{"formula": "low-density a-InGaZnO4 model with ρ = 5.53 g·cm⁻³", "case": "O atom (neighbours In at 2.07 Å (which has 6 O), In at 2.10 Å (5 O), In at 2.12 Å (5 O); 2.43 Å from the defect) at an O vacancy (charge +2; the missing O was bonded to 2 In, 1 Ga and 1 Zn; nearest metals Zn at 2.2 Å, In at 2.5 Å, In at 2.6 Å, Ga at 3.0 Å and Ga at 3.3 Å)", "xc": "HSE06 ΔSCF on r2SCAN geometries", "remark": "not checked against measurements; a learned potential made the glass; includes a lasting rearrangement of the glass; without the cell's charged background, about 0.2 eV higher per unit of positive charge", "O 1s XPS binding energy shift vs. the mean over O atoms in the defect-free film [eV]": -0.94}